Calculated properties

wurtzite ZnO (space group P63mc), Ga on Zn's site next to a vacancy of O, net spin 1 μB at charge +2 and 0 μB at charge +1 by DD-r2SCAN + one-dimensional multiphonon theory with HSE06 coupling (remark: one charge is never the lowest (negative U); the pair isn't bound at some charges; from an extrapolated curve; such values missed their lab check badly, and real capture can be far faster) -> direct multiphonon-emission cross section for valence-band hole capture at 300 K, q = +1 3.5e-19 cm²
HfZrO4 (space group P-1), Re-on-Zr substitution, ordered alloy by DD-RSH-CAM (remark: a further charge may be stable) -> maximum stable charge state 3 e, lowest value of q among the stable charge states -5 e